Computed values

Experimentally, TiCo2Ga (Fm-3m) has a = 5.848 Å (L2_1). According to r²SCAN, full-Heusler TiCo2Ga has a unit cell dimension a of 5.792 Å, a crystallographic density Dx of 8.049 g/cc, a mean nearest-neighbour (NN) spacing of 2.508 Å, a minimum first-shell distance around Co of 2.508 Å and a longest Co bond length in the first coordination shell of 2.508 Å.
According to PET-MAD-S 1.6 (machine-learned potential), Cs2MgPbCl6 (space group Fm-3m) has an average volume per atom of 30.8 Å³/atom.
According to HSE, Cs1 K1 Se1 (space group P4_2/mmc) (remark: without LO-TO splitting) has a highest-frequency Γ mode without LO–TO splitting of 115 cm⁻¹.
According to GGA-PBEsol, As4 Ca3 Cd2 Cu2 (space group P-3m1) has a bulk modulus B0 of 63 GPa.
According to GGA-PBEsol, WPtNi2 (space group I-4m2) has a C13 of 230.2 GPa, a C33 of 439.5 GPa, a C44 of 150.9 GPa, a Poisson's ratio (Voigt–Reuss–Hill average) of 0.328, a polycrystalline P-wave velocity of 5.234 km s⁻¹ and an isotropic aggregate VS of 2.647 km s⁻¹.
At the GGA-PBEsol level, In2 Pb1 Rb2 Sn1 (space group P4mm) (remark: without LO-TO splitting) shows a highest-frequency Γ mode without LO–TO splitting of 135 cm⁻¹.
According to PBEsol+D3(BJ), H6 Na1 Os1 Sc1 (space group F-43m) has an ε(0) of 14.8.
At the SevenNet-l3i5 (machine-learned potential) level, FeAl2Si (space group P63/mmc) shows a bulk modulus B0 of 133 GPa.
At the GGA-PBEsol level, Cu1 La1 O2 (space group Pmma) (remark: doubtful: the gap is so narrow that the bands may be inverted) shows an orientationally averaged effective hole mass (harmonic average) of 1.018 m_0.
According to GGA-PBEsol, MgZn3S2Te2 (space group R3m) has an electron effective mass m* of 0.13 m_0.
At the MACE-MPA-0 (machine-learned potential) level, ordered Ba0.8Ca0.2Te (space group R-3m) shows a shear modulus (VRH average) of 19.11 GPa, an isotropic Young's modulus in the Voigt–Reuss–Hill (VRH) scheme of 47.63 GPa, a C11 of 53.87 GPa, a C12 of 16.51 GPa, a C13 of 22.16 GPa and a C33 of 52.47 GPa.
At the GGA-PBEsol level, LaYO3 (lanthanum yttriate) (space group P-3m1) (under 2.5 GPa pressure) shows an average volume per atom of 14.3 Å³/atom.